crystal, space group, method, remark, maximum zone-center phonon frequency (no LO-TO splitting) [1/cm]
HfZr2Ni4Bi2Sb2, I-42m, r2SCAN, without LO-TO splitting, 240
InTaO3, C2/m, r2SCAN, has imaginary modes; without LO-TO splitting, 925
Ba3In2O5Cl2, I4/mmm, r2SCAN, without LO-TO splitting, 707
BaNdZn3GaO7, "P63mc, no. 186", r2SCAN, has imaginary modes; without LO-TO splitting, 694
DyWO4Cl, "C2/m, no. 12", r2SCAN, without LO-TO splitting, 1003
Ba8In8O19, "Cm, no. 8", r2SCAN, without LO-TO splitting, 645
ZnPdTeO6, "P-31c, no. 163", r2SCAN, without LO-TO splitting, 689
B19 TiAu martensite, -, r2SCAN, without LO-TO splitting, 207
Mg2TeSe, "I-42d, no. 122", r2SCAN+rVV10, without LO-TO splitting, 308
La2CuFeO6, R-3, r2SCAN+U, without LO-TO splitting, 621
Mg2VF6, "P42/mnm, no. 136", r2SCAN+U, without LO-TO splitting, 571
La3ZrSb5, P63/mcm, r2SCAN+rVV10, without LO-TO splitting, 224
Tb3ReO7, Amm2, r2SCAN, without LO-TO splitting, 812
TbNi(SO4)(OH)3, Pnma, r2SCAN+U, without LO-TO splitting, 3641
Cu2CdSiSe2S2, "C2, no. 5", r2SCAN, without LO-TO splitting, 484
WAl5, "P6322, no. 182", r2SCAN, without LO-TO splitting, 422